Sr3InN (space group Pm-3m, no. 221) | LDA | cell volume per atom: 27.4 Å3/atom
SrC4O4 (space group C2/m) | r2SCAN | cell volume per atom: 14.2 Å3/atom
Rb2(N3)Br (space group R-3m, no. 166) | r2SCAN | cell volume per atom: 29.8 Å3/atom
Sb3Te (space group P-3m1, no. 164), spin-restricted | r2SCAN+rVV10 | cell volume per atom: 30.2 Å3/atom